Computed values

Task: estimate the RPBE result for cubic barium aluminum tantalate (Fm-3m) (starting from the R-3 structure).
Answer: polycrystalline shear modulus in the Voigt-Reuss-Hill approximation 93.50 GPa, polycrystalline Young's modulus (Hill) 231.9 GPa, single-crystal elastic constant C11 228.1 GPa, single-crystal elastic constant C12 108.8 GPa and single-crystal elastic constant C44 126.4 GPa

Task: estimate the optB88-vdW result for Ruddlesden-Popper Ba2ZrO4 (I4/mmm).
Answer: polycrystalline shear modulus in the Voigt-Reuss-Hill approximation 56.20 GPa, polycrystalline Young's modulus (Hill) 144.3 GPa, single-crystal elastic constant C11 221.1 GPa, single-crystal elastic constant C12 54.88 GPa and single-crystal elastic constant C13 64.35 GPa

Q: What does PET-MAD-S 1.6 (machine-learned potential) give for PtPdF8 (C2)?
A: The polycrystalline shear modulus in the Voigt-Reuss-Hill approximation is 18.45 GPa, the polycrystalline Young's modulus (Hill) is 47.22 GPa, the Poisson's ratio (Hill) is 0.280, the polycrystalline longitudinal sound velocity is 3.192 km/s, the speed of sound (shear waves, polycrystal) is 1.766 km/s and the Debye temperature from elastic constants is 250.9 K.

Experimentally, CoCl2 (rhombohedral, R-3m) has an ordered moment of 3.1 μB (for Co, neutron diffraction).
Q: What does rVV10 give for CoCl2 (C2/m)?
A: The polycrystalline shear modulus in the Voigt-Reuss-Hill approximation is 13.65 GPa, the polycrystalline Young's modulus (Hill) is 35.46 GPa, the maximum atom-resolved spin moment is 2.473 Bohr magnetons and the Poisson's ratio (Hill) is 0.299.

Task: estimate the GFN1-xTB (tight binding) result for orthorhombic Ga$_{2}$AlAs$_{3}$ (Imm2).
Answer: polycrystalline shear modulus in the Voigt-Reuss-Hill approximation 28.53 GPa and polycrystalline Young's modulus (Hill) 73.65 GPa

Q: What does PET-OMat-S (machine-learned potential) give for orthorhombic Co$_{3}$Cu$_{3}$Ni$_{2}$ (Pmm2)?
A: The polycrystalline shear modulus in the Voigt-Reuss-Hill approximation is 71.08 GPa, the polycrystalline Young's modulus (Hill) is 188.3 GPa, the Poisson's ratio (Hill) is 0.325, the polycrystalline longitudinal sound velocity is 5.514 km/s, the speed of sound (shear waves, polycrystal) is 2.808 km/s and the Debye temperature from elastic constants is 419.1 K.

Q: What does PET-OMAD-S (machine-learned potential) give for ZrVC2 (P4/mmm)?
A: The polycrystalline shear modulus in the Voigt-Reuss-Hill approximation is 158.5 GPa, the polycrystalline Young's modulus (Hill) is 393.3 GPa, the single-crystal elastic constant C11 is 463.8 GPa, the single-crystal elastic constant C12 is 184.9 GPa, the single-crystal elastic constant C13 is 104.9 GPa and the single-crystal elastic constant C33 is 556.2 GPa.

Task: estimate the MACE-MPA-0 (machine-learned potential) result for hexagonal Hf$_{5}$ZrN$_{6}$ (P-6m2).
Answer: polycrystalline shear modulus in the Voigt-Reuss-Hill approximation 148.9 GPa, polycrystalline Young's modulus (Hill) 375.8 GPa, single-crystal elastic constant C11 474.2 GPa, single-crystal elastic constant C12 157.6 GPa, single-crystal elastic constant C13 145.3 GPa and single-crystal elastic constant C33 526.9 GPa